DFT results

Crystal, Space group, Case, Functional, Remark, Result
LiRuO3(11-20), R-3c, 10.1 Å thick layer, PBEsol+DMFT, -, theoretical band gap 0.00 eV
TaFeTe2, P3m1, "atomically thin sheet, 1-layer", optB86b-vdW, doubtful: it includes the strain energy of another functional's geometry, formation energy -0.14 eV per atom
NiZnAl4, Fddd, "substitutional Sn on the Al site, 1 of 16 replaced", PBEsol, -, density of states within about 0.4 eV of the Fermi level 0.290 states/eV per atom
Pa3P4, I-43d, "neutral H interstitial defect, simulation box of 28 atoms", HISS, -, density of states within about 0.4 eV of the Fermi level 0.646 states/eV per atom
half-Heusler MgCuSb, F-43m, "neutral Cu interstitial, 24-atom cell, from the pure elements", PBEsol, -, formation energy 1.41 eV
Pd4AgZn5, P4/mmm, "Mg substituting for Ag, 1 in 4", PBEsol, -, lattice constant a 2.878 Å; lattice constant c 17.04 Å; mean distance from the doped site to its 12 nearest neighbours 2.840 Å; change in volume per atom 0.524 %
Cr2Fe5(101), I4/mmm, 8.4 Å thick layer, r2SCAN, doubtful, density of states within about 0.2 eV of the Fermi level 0.737 states/eV per atom; spin polarisation near the Fermi level -25.03 %; largest spin moment on one atom 3.474 μB
Ti9In3O2, P-3m1, "neutral In on the Ti site (13-fold site), 28-site supercell, all Δμ = 0 relative to the elemental phases", r2SCAN, -, formation energy 1.20 eV
24R-SiC, R3m, "Re substituting for Si (site 6 of 8), 4.17% Re", PBEsol, doubtful, net spin moment of the cell 1 μB
AuZn2Ga, -, "(110) film, about 7 Å thick, with Ni for the outermost Au", rMS-RPBEl, -, theoretical band gap 0.00 eV
wurtzite-derived BeSiN2(100), -, 12.4 Å thick layer, PBEsol, -, surface energy 2.58 J/m²
ordered Ba0.5Sr0.5PdP(11-20), P-3m1, 4.1 Å thick layer, r²SCAN+SOC, -, work function 2.39 eV
PtTa2S4Se2, C2/m, "atomically thin sheet, 2-layer slab", v2-sregTM, -, work function 5.27 eV
ordered Cd0.25Hg0.75S0.25Te0.75, R3m, "substitutional In on the Cd site, 1 of 4 replaced", PET-OMat-S (machine-learned potential), -, substitution energy 0.10 eV
Pb2HgSnSe4, P2/m, -, HSE06, -, density of states within about 0.4 eV of the Fermi level 0.098 states/eV per atom
Sr2HgGe(110), Fm-3m, 5.5 Å thick layer, HSE06, -, ionization potential 2.88 eV
InGaAlP3(110), Cmc2_1, 7.7 Å thick layer, HISS, -, ionization potential 6.27 eV
Na2TlPS4, I-42m, "(100) surface, 14.1 Å film", r2SCAN, -, surface energy 0.30 J/m²
PtSi(110), I4/mcm, 11.6 Å thick layer, SevenNet-l3i5 (machine-learned potential), -, surface energy 0.91 J/m²
La3CrAlS7, P6_3, -, HSE06, doubtful: it includes the strain energy of another functional's geometry, formation energy -1.97 eV per atom
HfZrBi(110), I4mm, 10.6 Å thick layer, HISS, -, density of states within about 0.2 eV of the Fermi level 0.684 states/eV per atom
SiSbTe3, R-3, "atomically thin sheet, 4-layer slab", LDA, -, ionization potential 4.92 eV
Ti8ZnSb2(001), C2/m, 19.1 Å thick layer, r2SCAN, -, theoretical band gap 0.00 eV
ordered Ga0.6Al0.4P0.8Sb0.2, Imm2, -, PBEsol, -, theoretical smallest direct gap 0.742 eV
Ca2LaAg2Ge2, -, "(11-20)-cut slab, around 11 Å in thickness, indices relative to the ordered structure's axes", HSEsol, -, work function 3.28 eV
Si-III, -, "Pb at a substitutional site, 1 of 64 replaced", PET-OMat-S (machine-learned potential), -, substitution energy 1.32 eV
ordered Mg0.25Cd0.25Zn0.5Se, P3m1, "neutral interstitial Zn, 32-site supercell, all Δμ = 0 relative to the elemental phases", r²SCAN+D3(BJ), -, formation energy 2.29 eV
ordered Mg0.5Hg0.5O, R-3m, "substitutional Ca on the Mg site, 1 of 13 replaced", optPBE-vdW, doubtful: it includes the strain energy of another functional's geometry, substitution energy -0.62 eV
Zr3S2Te3Se, P1, -, rev-vdW-DF2, -, formation energy -1.23 eV per atom
Hf2In4Ga(100), P4/mbm, 10.0 Å thick layer, PBEsol, -, work function 3.90 eV
RhAg2F8(001), C2/m, 8.7 Å thick layer, r2SCAN, -, density of states within about 0.2 eV of the Fermi level 0.597 states/eV per atom; spin polarisation near the Fermi level -54.67 %; largest spin moment on one atom 0.928 μB
ordered Sn0.75Ge0.25O2, Cm, "neutral Sn-site vacancy (site 1 of 3), 36-site supercell, all Δμ = 0 relative to the elemental phases", PBEsol, -, formation energy 11.76 eV